Simulation summary

1. Pd$_{5}$S$_{8}$ (F$\bar{4}$3m): r2SCAN meta-GGA volume per atom 19.2 A^3/atom
2. BEL (La$_{2}$Be$_{2}$O$_{5}$) (C2/c): DFT (PBEsol) volume per atom 11.2 A^3/atom
3. ScNi$_{6}$Zn$_{6}$ (Immm): r2SCAN meta-GGA total magnetic moment per atom 0.00 Bohr magnetons per atom
4. Mg$_{2}$InAsN$_{4}$ (Pmn2$_{1}$), neutral nitrogen vacancy defect ($\mathrm{Vac_{N}}$), at the N-rich extreme: r2SCAN meta-GGA E$_{f}$ 2.37 eV
5. P4S7 (P21/c): r2SCAN+rVV10 density ρ 2.21 g cm⁻³, decomposition energy ΔE$_{d}$ (compound minus competing phases) -16 meV/atom, cohesive energy per atom 3.47 eV/atom; vs measured: density 2.19 g/cm³ (monoclinic, 290 K)
6. Ta$_{3}$Mo$_{4}$ (I4/mmm), (110)-oriented surface: r2SCAN meta-GGA specific surface energy 2.94 J m-2
7. MgNi$_{2}$ (Fd$\bar{3}$m), (210)-oriented surface: r2SCAN+rVV10 specific surface energy 2.14 J m-2
8. Mg4Nb2O9 (P-3c1), interstitial Ag: r2SCAN, against HSE06's band edges defect donor level below the conduction band edge 0.94 eV, depth ΔE of the deepest defect level from the closer of E$_{c}$ and E$_{v}$ 1.77 eV